| formula | symmetry | system | theory | result | experiment |
|---|---|---|---|---|---|
| rhombohedral antimony | - | - | PBEsol+SOC | calculated band-gap energy 0.0 eV | Sb (amorphous): band gap = 0.1 eV |
| CaHgOS | P6<sub>3</sub>mc, no. 186 | Sc<sub>Ca</sub> center, +1.6% biaxial strain in the (0001) plane (indexed on the ordered cell), 1 in 8 | PBEsol | calculated widest DOS gap near the Fermi level E<sub>F</sub> 0.685 eV; calculated highest occupied to lowest unoccupied eigenvalue gap 0.000 eV | - |
| ilmenite-type sodium niobate | R-3, no. 148 | (10-11) surface, film thickness 17.7 Å | MACE-MPA-0 (machine-learned potential) | surface energy σ 0.6 J m⁻² | - |
| SnGeS<sub>2</sub> | Cm, no. 8 | - | LDA | volume per atom 21 Å³ per atom | - |
| CSi<sub>7</sub> | Pmm2, no. 25 | In<sub>C</sub> center, sublattice concentration 1/4 | PBEsol | energy of substitution 0.2 eV | - |
| GeTi2O6 | C2 | (001) surface, 17.8 Å film | PBE | electron affinity 3.6 eV | - |
| PtNiSi2 | Pmc21 | (010) surface, 17.2 Å film | r2SCAN | surface energy σ 2.2 J m⁻² | - |
| Ge4SSe2Te | R3m | As substituting for Se (site 1 of 2), 1 in 8 | PBEsol | calculated highest occupied to lowest unoccupied eigenvalue gap 0.000 eV | - |